Calculated properties

| Crystal | Case | Functional | θ_max(Br–Ge–F) [degrees] |
|---|---|---|---|
| gaseous GeFBr3⁻ | doublet, anion of: tribromofluorogermane | ωB97X-D3(BJ) | 99 |